Cd1 O3 Zn2 (Cmc2_1, orthorhombic), +1% biaxial strain in the (001) plane | PBE | lowest zone-centre optic mode frequency (negative when imaginary) 74.71 cm^-1
mohite (dicopper tin trisulfide), -1.6% uniaxial strain along [010] | LDA | longest Sn bond length in the first coordination shell 2.496 Å | average lateral strain 0.533 %